Simulation summary

the dissociation of adsorbed CH3CH(CH3)OH into adsorbed CH3CH(CH3)O and H on (CH3)3CN-precovered Mo(110) (2.9 (CH3)3CN per nm²) (1.75 nm² surface supercell) was studied in harmonic transition-state theory on rev-vdW-DF2 (remark: this method missed its lab check on clean surfaces' barriers; may be too fast, as any rise to the separated fragments isn't counted), where its 200 °C forward rate constant, log10(k/s⁻¹) equals 11.7, its 300 °C forward rate constant, log10(k/s⁻¹) equals 11.8 and its 400 °C forward rate constant, log10(k/s⁻¹) equals 11.8. Within transition-state theory with Eckart tunneling on ωB97M-V//ωB97X-D3(BJ), the gas-phase protolysis TiCpCl3 + HI → TiCl3I + CpH (remark: this method missed its lab check on rates) is found to have a base-10 logarithm of the limiting high-pressure rate constant k_∞ in cm³ molecule⁻¹ s⁻¹ at 100 °C of -38.3, a base-10 logarithm of the limiting high-pressure rate constant k_∞ in cm³ molecule⁻¹ s⁻¹ at 200 °C of -33.4, a base-10 logarithm of the limiting high-pressure rate constant k_∞ in cm³ molecule⁻¹ s⁻¹ at 300 °C of -30.1 and a base-10 logarithm of the limiting high-pressure rate constant k_∞ in cm³ molecule⁻¹ s⁻¹ at 400 °C of -27.8. HCO adsorbed on Rh(111) precovered with 1.9 (MeCp) per nm² (1.57 nm² cell) was studied in rev-vdW-DF2, where its net Bader charge of the adsorbate equals -0.47 e, its adsorption-induced work function change equals 0.05 eV and its upper end of the adsorbate's harmonic vibrational spectrum equals 2825 cm^-1. an extra Sn atom in amorphous Pd80Si20 (relaxed from the largest voids, mean over sites) was studied in PBEsol on r²SCAN geometries (remark: not checked against measurements; a learned potential made the glass), where its solution energy relative to bulk Sn equals -0.65 eV and its transition-state solution energy for the easiest hop, relative to bulk tin equals 0.39 eV. The band of the Si-O stretch of OH bonded to Si (mixed with the bend of OH bonded to Si; motion of the slab's own bonds; the lower in wavenumber of 2 such; one mode per cell) at the reacting site before the step O-MoOCl3* + H → O-MoOCl2* + HCl (earlier: MoOCl4 binds at O-H and loses Cl as HCl) on (101) surface of α-cristobalite SiO2 with 4.9 Q³ silanols/nm² (1.6 nm² supercell) was studied in rev-vdW-DF2 (remark: not checked against measurements; less sure, as it couples to atoms that were held), where its out-of-plane IR intensity per cell equals 4.7 km/mol. A C atom (in a molecule with no bond to the surface; bonded to H and 2 C; one of 5 alike) of intact adsorbed SiPh(OMe)3 on β-Si3N4(0001) with 6.0 NH2 and 6.0 NH per nm² (coverage 0.67 per nm²) was studied in HSE06 ΔSCF on r²SCAN+rVV10 geometries (remark: not checked against measurements; less sure, as electrons probably drifted into a level that the hole pulls down), where its core-level C 1s binding-energy shift (relative to C bonded to H and 2 C in gaseous SiPh(OMe)3, a mean over 5 such atoms) equals -0.72 eV. Within RPBE on rescaled r²SCAN geometries, a substrate-free layer, 1.24 nm thick, parallel to the (111) plane of nickel silicide NiSi2 [Fm-3m] (12 atomic layers thick, terminated on each side by Si 0.78 Å above the next Ni plane before relaxation, ordered top-side N adsorption at 8×10¹⁴ atoms/cm²) is found to have an electronic density of states D(E_F) per atom of the conducting material of 0.243 states/(eV atom). ZnEt2 adsorbed on bare 4H-SiC(11-20) (coverage 0.93 per nm², reacted: split into ZnC2H5 (on C and Si) and C2H5 (on Si), 1 Zn-C bond opened) was studied in ωB97M-V//r²SCAN+rVV10 (remark: the same calculation in r2SCAN+rVV10 missed its lab check; other products may be lower), where its adsorption energy of the reacted state relative to the gas-phase molecule (negative if exothermic) equals -3.64 eV. Within LDA on r²SCAN+rVV10 geometries, a slab model of the orthorhombic Pca21 ZrO2 (111) surface (free-standing, 6 cation layers) (polar axis c, with 1 × (OH⁻ added on the positive face and H⁺ added on the negative face), doped with 1 Ge for Zr per 46 Å² cell, dopants in the middle layers) (remark: not checked against measurements; sensitive to the arrangement of H; its sign can depend on which middle layer the dopants took) is found to have a doping-induced change in the vacuum level difference (positive polar surface minus negative polar surface) of 0.30 eV. a missing Si atom close to the Si4O5N2/Si(001) heterointerface (d = 1.0 Å into Si from interface 1, site coordinated by 1 O and 3 Si atoms) was studied in HSE06 hybrid DFT (remark: one site in one model; one charge is only metastable; a nearby site is lower; a lower state of another sort isn't counted; not converged with the cell's size; this method missed its lab check), where its ε(-1/-2) − E_VBM, Si equals 1.44 eV, its depth of the (-1/-2) transition level below the Si conduction band edge equals -0.31 eV, its -1/-2 CTL referenced to the VBM of amorphous Si4O5N2 equals 3.94 eV and its depth of the (-1/-2) defect level below the conduction band edge of amorphous Si4O5N2 equals 2.07 eV. Within DFT (PBEsol), the band of the antisymmetric Mo-F stretch of F bonded to Mo (one mode per cell) at the reacting site after the step O-H* + O-MoF5* → (O)2MoF4* + HF (earlier: MoF6 binds at O-H and loses F as HF) on hydroxylated α-Al2O3(0001), with 15.3 bridging OH per nm² (1.4 nm² cell) (remark: not checked against measurements; the product may have lower forms; less sure, as it couples to atoms that were held; rough, from few k-points) is found to have a per-cell infrared absorption intensity summed over x and y in the surface plane of 50 km/mol. A Ga atom (bonded to 5 O at 1.83 to 2.12 Å) in amorphous Ga-Zn oxide (Ga:Zn = 1:1) (defect-free, quenched sample 3) was studied in LAK on r²SCAN geometries (remark: such values missed their lab check; a learned potential made the glass), where its ⁷¹Ga quadrupole coupling C_Q (eQV_zz/h) equals 14.3 MHz. An In atom (bonded to 6 O; 3.31 Å from the defect) at interstitial H (charge -1; as a hydroxyl; nearest metals In at 2.5 Å, In at 2.5 Å, In at 2.8 Å, In at 3.0 Å and In at 3.3 Å) in amorphous ternary oxide containing indium and gallium in a mole ratio of 3 to 1 was studied in LAK on r²SCAN geometries (remark: such values missed their lab check, which had only other elements; a learned potential made the glass; it may ionize in a larger cell; metals trap two of the electrons, and in HSE06 such forms are almost never as stable as charge +1; includes a lasting rearrangement of the glass), where its ¹¹⁵In NQCC (C_Q) equals 157 MHz. A Fe_{Ga}-Li_{Ga} pair in wurtzite GaN [P63mc] (charge -2, spin 5/2, about Cs symmetry, nucleus: Ga with 4 N at 1.88 to 1.98 Å, 3.15 Å from the atom with the most spin, mean of 2 alike) was studied in PBEsol on HSE06 geometries (remark: the isotropic part lacks core polarization), where its gallium-69 contact hyperfine constant equals 9.03 MHz and its ⁶⁹Ga anisotropic hyperfine parameter b (A∥ = a + 2b) equals 1.05 MHz. A Ga atom (with a share of the trapped electrons; neighbours O at 1.85, 1.91 and 1.92 Å; nearest metal Ga at 2.37 Å; 1.66 Å from the defect) at an O vacancy holding one H (charge -1; as H on metal; the missing O was bonded to 3 Ga; nearest metals Ga at 1.7 Å, Ga at 1.7 Å, Ga at 1.7 Å, Ga at 3.5 Å and Ga at 3.7 Å) in amorphous In-Ga-Zn oxide (In:Ga:Zn = 1:4:1) was studied in HSE06 on r²SCAN geometries (remark: such values missed their lab check; a learned potential made the glass; metals trap two of the electrons, and in HSE06 such forms are almost never as stable as charge +1; the sign means little, as η is near 1), where its ⁷¹Ga quadrupole coupling C_Q (eQV_zz/h) equals -19.6 MHz and its asymmetry parameter of the nuclear quadrupole interaction equals 0.87. A Mg_{Zr}-N_{O} pair in monoclinic ZrO2 [P21/c] (charge 0, spin 1/2, on the O site with 3 Zr at a mean 2.09 Å, about C1 symmetry, nucleus: O with 3 Zr at 2.15 to 2.22 Å and 1 Mg at 2.28 Å, 2.68 Å from the atom with the most spin) was studied in HSE06 hybrid DFT, where its ¹⁷O principal hyperfine coupling constant (smallest in magnitude) equals -3.59 MHz, its principal component of A(¹⁷O) with the second-largest magnitude equals -3.73 MHz, its largest-magnitude principal value of the ¹⁷O hyperfine tensor equals -13.7 MHz and its core-polarization contribution to the ¹⁷O isotropic hyperfine coupling constant equals 2.52 MHz. Within r²SCAN with a full core hole, an O atom (neighbours Zn at 1.94 Å (which has 4 O), Zn at 2.05 Å (5 O), In at 2.18 Å (5 O), In at 2.24 Å (6 O)) in amorphous In-Zn oxide (In:Zn = 1:2) (defect-free, quenched sample 5, 1 eV broadening, energy scale calibrated to ZnO's measured peak) (remark: not checked against measurements; a learned potential made the glass) is found to have an absolute height of the 1st of 3 peaks in the oxygen K-edge absorption spectrum of 1.02 Mb, an O K-edge absorption cross section at the 2nd of 3 peaks of 0.95 Mb and a σ_peak (O K-edge XAS, peak 3 of 3) of 0.35 Mb. Within r2SCAN meta-GGA, an O atom (bonded to 1 In, 1 Ga and 2 Zn; 3.76 Å from the defect) at an O vacancy holding one H (charge -1; as H on metal; the missing O was bonded to 1 In, 1 Ga and 1 Zn; nearest metals Ga at 1.5 Å, Zn at 1.7 Å, In at 2.3 Å, Zn at 3.0 Å and Zn at 3.3 Å) in low-density amorphous structure of InGaZnO4 at 5.24 grams per cubic centimetre (remark: such values missed their lab check; a learned potential made the glass; it may ionize in a larger cell; metals trap two of the electrons, and in HSE06 such forms are almost never as stable as charge +1) is found to have a NQCC C_Q for ¹⁷O of -3.03 MHz and an asymmetry parameter of the nuclear quadrupole interaction of 0.73. Within r²SCAN+rVV10, a single Zn atom adsorbed on Os(0001) is found to have a nearest-neighbour distance to Os at the preferred adsorption site of 2.55 Å, an adatom z coordinate at its ground-state site, with the clean surface's topmost atom at z = 0 of 1.97 Å, a Bader charge at the preferred adsorption site of 0.32 e, a magnitude of the adatom's Hirshfeld magnetic moment (spin only) at the lowest-energy site of 0.00 Bohr magnetons and a ΔE(hcp − fcc) of -0.047 eV. InCl3 + HBr → InBrCl2 + HCl (gas-phase protonolysis) was studied in transition-state theory with Eckart tunneling on PW6B95-D3(BJ)//ωB97X-D3(BJ) (remark: the same calculation in ωB97M-V missed its lab check on rates; overstated, as the saddle lies below the reactants), where its base-10 logarithm of the limiting high-pressure rate constant k_∞ in cm³ molecule⁻¹ s⁻¹ at 100 °C equals -11.0, its base-10 logarithm of the limiting high-pressure rate constant k_∞ in cm³ molecule⁻¹ s⁻¹ at 200 °C equals -11.4, its base-10 logarithm of the limiting high-pressure rate constant k_∞ in cm³ molecule⁻¹ s⁻¹ at 300 °C equals -11.6 and its base-10 logarithm of the limiting high-pressure rate constant k_∞ in cm³ molecule⁻¹ s⁻¹ at 400 °C equals -11.8. Mg-doped rutile TiO2 with 1 Mg replacing Ti and 1 O vacancy per 8 formula units (coherent epitaxial (101) film on IrO2, most stable of the arrangements tested, P1 structure, in the ideal rutile frame) was studied in DFT (PBEsol) (remark: not checked against measurements; for one orientation of the dopants; the film keeps a shear from its dopants' order), where its lattice parameter along the a axis equals 4.640 Å, its unit-cell edge length b equals 4.473 Å and its unit-cell edge length c equals 2.989 Å. 2H-MoS2 (P63/mmc) with N on 2.08% of the S sites (7.7×10²⁰ cm⁻³) (bulk layered crystal, periodic array of neutral dopants, at the undoped r2SCAN+rVV10 lattice, no spin-orbit coupling) was studied in TASK on r²SCAN+rVV10 geometries (remark: the same calculation in HSE06 missed its lab check), where its m_opt (pristine host, rigid-band model, equal hole density) equals 0.821 m_e and its rigid-band unscreened plasma energy of the pristine host at equal hole density equals 1.14 eV. Within HSE06 on r²SCAN geometries, interstitial W in a-SiN:H with 20 at.% H (total charge +1, E_F halfway between the band edges, sample mean over cells with the metal at each cell's lowest-energy site) (remark: not checked against measurements; the glass is a bond-switching model) is found to have a dissolution energy with respect to a free W atom of -4.82 eV. Within r²SCAN+rVV10, a free-standing (110) film of 6 cation layers cut from rutile (P42/mnm) TiO2 (2×1 cell, bare, doped with 1 Al for Ti and 1 F for O per 38 Å² cell, dopants in the outermost cation layer) (remark: not checked against measurements; the k-mesh can miss a band edge) is found to have an ionization energy of the surface near the dopants of 7.50 eV, an ionization potential on the side away from the dopants of 7.58 eV, an electron affinity of the surface near the dopants of 5.20 eV, a far-side electron affinity of 5.28 eV and a computed energy gap (counting any surface states) of 2.29 eV. A Be_{B}-Be_{B} pair in B1 N1 [F-43m] (charge -1, spin 1/2, about C2v symmetry, nucleus: B with 4 N at 1.49 to 1.58 Å, 1.49 Å from the atom with the most spin, mean of 2 alike) was studied in HSE06 hybrid DFT (remark: in a test radical the isotropic part was over 25% off the all-electron value), where its isotropic ¹¹B hyperfine coupling constant equals -16.4 MHz and its ¹¹B anisotropic hyperfine constant b (A∥ = a + 2b) equals 1.74 MHz. Within r²SCAN+rVV10, layered hexagonal (held flat) AlN with In on 16.7% of the cation sites and La on 16.7% of the cation sites (stress-free, one quasi-random Al32In8La8N48 cell) is found to have an effective coordination number of aluminum of 3.9, an average bond length of Al of 1.936 Å, an effective coordination number of indium of 4.2, an average bond length of In of 2.178 Å, an effective coordination number of lanthanum of 4.4 and an average bond length of La of 2.357 Å. Within HSEsol, Ga on Mg's site next to Li on Mg's site in MgO [Fm-3m] (in its lowest form at each charge) (remark: not checked against measurements) is found to have a V_rel (q = +1, E_F = VBM) of -0.9 Å3 and a relaxation volume in charge state +1 with the Fermi level at the conduction band minimum of 9.2 Å3. Within HSE06 hybrid DFT, a Ti_{Hf}-H_{i} pair in baddeleyite-type HfO2 (total spin moment of 0 μB in the -1 charge state and 1 μB in the -2 charge state, with a metastable structure in the -1 charge state) (remark: one charge is never the lowest (negative U); the pair isn't bound at some charges; the host also self-traps holes; such barriers missed their lab check, and real ones can be far lower) is found to have an E_b,p (classical, CC diagram, q = -2 before capture) of 2.48 eV and a Marcus-theory energy barrier to hole capture, initial charge -2 of 1.93 eV. Co on Hf's site in HfSiO4 [I41/amd] (charge +1, spin 3, about C1 symmetry, nucleus: Co with 5 O at 1.93 to 2.13 Å, part of the defect and with the most spin) was studied in HSE06 hybrid DFT (remark: transition-metal guests' couplings missed their lab check; a lower, rearranged state exists; the ground state is unsure; the orbital term is left out, and may be large), where its A_iso(⁵⁹Co) equals -117 MHz and its b(⁵⁹Co) (defined by A_∥ = a + 2b) equals 29.5 MHz. Within HSE06 hybrid DFT, a C_{O}-F_{O} pair in hafnium zirconium oxide HfZrO4 [Pc] (polar orthorhombic phase, Hf and Zr in alternate (001) planes, charge 0, spin 1/2, on the O site with 1 Hf and 2 Zr at a mean 2.11 Å and the O site with 2 Hf and 2 Zr at a mean 2.19 Å, about C1 symmetry, nucleus: O with 2 Hf at 2.07 to 2.12 Å and 1 Zr at 2.14 Å, 4.3 Å from the atom with the most spin) (remark: this charge is never the stable one) is found to have a ¹⁷O Fermi contact term of -10.9 MHz, a ¹⁷O dipolar hyperfine coupling T (A∥ = a_iso + 2T) of -3.03 MHz, an oxygen-17 quadrupole coupling constant (QCC) of 1.78 MHz, a nuclear quadrupole coupling asymmetry η of 0.47, a net unpaired spin inside the atomic Voronoi polyhedron of 0.017 electrons and an atomic s spin population ρ_s (PAW sphere) of 0.001 electrons. a single Co adatom at an A step (with a square microfacet) of Au(111) was studied in transition-state theory on r²SCAN+rVV10 (remark: this method missed its lab check on barriers; the prefactor is assumed, and may be tenfold off; only a scale, as the barrier is under 3 kT), where its exchange rate per path for step descent at 100 °C equals 1.4e+11 s⁻¹, its exchange rate per path for step descent at 250 °C equals 2.9e+11 s⁻¹ and its exchange rate per path for step descent at 400 °C equals 4.2e+11 s⁻¹. Within transition-state theory with Eckart tunneling on PBE0-D3(BJ)//ωB97X-D3(BJ), gas-phase abstraction from SiCl(CH3)3 by NH2 to form SiCl(CH2)(CH3)2 and NH3 is found to have a base-10 logarithm of the limiting high-pressure rate constant k_∞ in cm³ molecule⁻¹ s⁻¹ at 100 °C of -14.9, a base-10 logarithm of the limiting high-pressure rate constant k_∞ in cm³ molecule⁻¹ s⁻¹ at 200 °C of -14.6, a base-10 logarithm of the limiting high-pressure rate constant k_∞ in cm³ molecule⁻¹ s⁻¹ at 300 °C of -14.3 and a base-10 logarithm of the limiting high-pressure rate constant k_∞ in cm³ molecule⁻¹ s⁻¹ at 400 °C of -14.1.